Calculated properties

trigonal Sr3PtGa3Ge2 (space group P31m)
functional: r²SCAN
density of states N(E) averaged over approximately E_F ± 0.4 eV: 0.384 states/eV per atom

Fe3Al (space group Immm)
functional: PET-OMat-S (machine-learned potential)
volume per atom: 11.7 Å³ per atom

trigonal GeBi4STe6 (space group P-3m1), Br_Te defect (site 3 of 3), 1 out of 18
functional: optPBE-vdW
remark: doubtful: it includes the strain energy of another functional's geometry
energy of substitution: -0.46 eV

monoclinic RbZnInAs2 (space group C2/m), (100) surface plane, d_slab = 6.7 Å
functional: HSE
specific surface energy: 0.34 J/m²

monoclinic PtSSe (space group Cm)
functional: rVV10
volume per atom: 20.5 Å³ per atom

tetragonal Mg4ZrAg5 (space group P4/mmm), (101) surface plane, d_slab = 12.4 Å
functional: GGA-PBEsol
electron work function: 3.89 eV

monoclinic Ta4MoS3Se7 (space group Cm), Cl_S defect (site 1 of 3), 1 out of 9
functional: r2SCAN+D3(BJ)
energy of substitution: -0.56 eV

Ti4Nb2Mo (space group P-1), (001) surface, 6.0 Å film
functional: HSE
electron work function: 3.83 eV

trigonal Au2Cu4Sn3Bi3 (space group P3m1), Zn_Au defect (next to 6 Bi and 2 Cu), 1 out of 6
functional: PET-MAD-S 1.6 (machine-learned potential)
energy of substitution: 0.24 eV

rhombohedral TaNb5C3 (space group R3), Ti_Ta defect, 1 out of 4
functional: r2SCAN+SOC
density of states N(E) averaged over approximately E_F ± 0.4 eV: 0.415 states/eV per atom

monoclinic Mg4CuIn (space group C2/c), (100) surface plane, d_slab = 7.6 Å
functional: r2SCAN+SOC
electron work function: 3.54 eV

orthorhombic Mg2Zn3S4Se (space group Imm2), v_S^{×} defect (site 4 of 4), pure-element reservoirs, 30-atom supercell
functional: r²SCAN
formation energy E_f: 4.20 eV

monoclinic YRh2Pt (space group C2/m), v_Pt^{×} defect (site 2 of 2), pure-element reservoirs, 36-atom supercell
functional: MACE-MPA-0 (machine-learned potential)
formation energy E_f: 1.71 eV

tetragonal WRh2Cu (space group I4/mmm), (100) surface plane, d_slab = 9.6 Å
functional: HSE
electron work function: 4.79 eV

tetragonal Y2ZrAs3 (space group I4/mmm), (001) surface plane, d_slab = 16.8 Å
functional: HSE
density of states N(E) averaged over approximately E_F ± 0.2 eV: 0.275 states/eV per atom

Ta5Pd (space group P4/mmm), (110) surface, 7.0 Å film
functional: r²SCAN
electron work function: 4.61 eV

L12 CoPt3
functional: PBEsol+DMFT
largest screened d-shell local moment in the paramagnetic phase: 1.677 Bohr magnetons
largest instantaneous d-shell magnetic moment: 1.952 Bohr magnetons

Sr8RuIrO12 (space group R-3)
functional: optB88-vdW
remark: doubtful: the smearing may have much effect on the result
net magnetization: 0.12 μ_B/atom

rhombohedral Sc8SiAs3Te4 (space group R-3m), As_Sc^{×} defect (next to 3 As and 3 Te), supercell size: 32 atoms
functional: v2-sregTM
density of states N(E) averaged over approximately E_F ± 0.4 eV: 0.380 states/eV per atom

Mn2FeGa (space group Fm-3m), neutral Mn vacancy, 32-atom cell, from the pure elements
functional: PET-OMat-S (machine-learned potential)
formation energy E_f: 1.06 eV

MgPdAuZn5 (space group C2/m)
functional: PET-MAD-S 1.6 (machine-learned potential)
E_form: -0.29 eV atom⁻¹

ZrTaRu, (110) film, about 11 Å thick, with Fe for the outermost Ru
functional: LDA
density of states N(E) averaged over approximately E_F ± 0.2 eV: 0.889 states/eV per atom

monoclinic SiSTe (space group P2_1/c)
functional: rev-vdW-DF2
volume per atom: 28.7 Å³ per atom

monoclinic Cu8Li5Zn (space group C2/m)
functional: HSE
remark: doubtful: it includes the strain energy of another functional's geometry
E_form: -0.04 eV atom⁻¹